{"formula": "PbBi2ZrO6", "sg": "I-42m", "xc": "SevenNet-l3i5 (machine-learned potential)", "remark": "without LO-TO splitting", "highest Γ-point phonon frequency [cm⁻¹]": 578}